Computed values

We ran r2SCAN with half a core hole on a hydroxyl's O at interstitial H (charge +1) in amorphous In-Ga-Zn-O (In:Ga:Zn = 10:1:1) (remark: such values missed their lab check; a learned potential made the glass; some sites aren't minima in HSE06; some sites include a lasting rearrangement of the glass) and found that its average centre of mass of the K-edge X-ray absorption spectra of the 4 oxygen atoms bound to 2 In and 1 Zn, taken between 528 and 548 eV with 1 eV broadening on an energy axis calibrated to the measured ZnO peak is 539.83 eV, its O K-edge XAS centroid (528–548 eV, 1 eV broadening, calibrated to the measured ZnO peak, averaged over the 7 O sites bonded to 3 In) is 539.81 eV, its mean shift of the O K-edge absorption onset relative to the same atom in the defect-free structure (15 sites) is 2.22 eV, its lowest value over 15 sites of the oxygen K-edge X-ray absorption onset shift, referenced to the same atom without the defect is 1.17 eV, its displacement of the oxygen K-edge absorption threshold energy from the same atom's defect-free value, maximum over 15 sites is 2.59 eV and its 1σ spread in the O K-edge onset shift across 15 sites is 0.38 eV. When the O atom (of those within 4 Å) whose 1s level changes most at an O vacancy (charge 0) in amorphous In-Ga-Zn-O (In:Ga:Zn = 3:1:2) is calculated with r2SCAN with a full core hole (remark: such values missed their lab check; a learned potential made the glass; some sites may ionize in a larger cell; some sites include a lasting rearrangement of the glass), the center of gravity of the O K-edge absorption spectrum between 528 and 548 eV (broadened by 1 eV, calibrated against the measured peak of ZnO, highest of 14 sites) is 539.02 eV, the O K-edge NEXAFS centroid variability between sites (1 SD, n = 14) is 0.24 eV, the mean shift of the O K-edge absorption onset relative to the same atom in the defect-free structure (14 sites) is -0.23 eV, the lowest value over 14 sites of the oxygen K-edge X-ray absorption onset shift, referenced to the same atom without the defect is -0.72 eV, the displacement of the oxygen K-edge absorption threshold energy from the same atom's defect-free value, maximum over 14 sites is 0.12 eV and the 1σ spread in the O K-edge onset shift across 14 sites is 0.23 eV. We ran r2SCAN with a full core hole on a random O atom in amorphous In-Ga-Zn-O (In:Ga:Zn = 2:1:1) (free of defects) (remark: such values missed their lab check; a learned potential made the glass) and found that its center of gravity of the O K-edge absorption spectrum between 528 and 548 eV (broadened by 1 eV, calibrated against the measured peak of ZnO, highest of 32 sites) is 539.04 eV, its O K-edge NEXAFS centroid variability between sites (1 SD, n = 32) is 0.26 eV, its average centre of mass of the K-edge X-ray absorption spectra of the 4 oxygen atoms bound to 2 In and 1 Ga, taken between 528 and 548 eV with 1 eV broadening on an energy axis calibrated to the measured ZnO peak is 538.79 eV, its O K-edge NEXAFS centroid position (528 to 548 eV, broadened by 1 eV, energy axis calibrated on the experimental ZnO peak, mean of the 4 absorbing sites with a first coordination shell of 2 In, 1 Ga and 1 Zn) is 538.61 eV, its O K-edge XAS centroid (528–548 eV, 1 eV broadening, calibrated to the measured ZnO peak, averaged over the 4 O sites bonded to 3 In) is 538.17 eV and its average centre of mass of the K-edge X-ray absorption spectra of the 5 oxygen atoms bound to 3 In and 1 Zn, taken between 528 and 548 eV with 1 eV broadening on an energy axis calibrated to the measured ZnO peak is 538.26 eV. We ran r2SCAN with a full core hole on the O atom (of those within 4 Å) whose 1s level changes most at an O vacancy (charge +2) in In-Zn-O in the amorphous phase (In:Zn at. ratio 1:3) (remark: such values missed their lab check; a learned potential made the glass; some sites include a lasting rearrangement of the glass) and found that its average centre of mass of the K-edge X-ray absorption spectra of the 6 oxygen atoms bound to 1 In and 3 Zn, taken between 528 and 548 eV with 1 eV broadening on an energy axis calibrated to the measured ZnO peak is 538.58 eV, its O K-edge XAS centroid (528–548 eV, 1 eV broadening, calibrated to the measured ZnO peak, averaged over the 3 O sites bonded to 4 Zn) is 538.52 eV, its mean shift of the O K-edge absorption onset relative to the same atom in the defect-free structure (16 sites) is -0.24 eV, its lowest value over 16 sites of the oxygen K-edge X-ray absorption onset shift, referenced to the same atom without the defect is -1.01 eV, its displacement of the oxygen K-edge absorption threshold energy from the same atom's defect-free value, maximum over 16 sites is 0.52 eV and its 1σ spread in the O K-edge onset shift across 16 sites is 0.42 eV.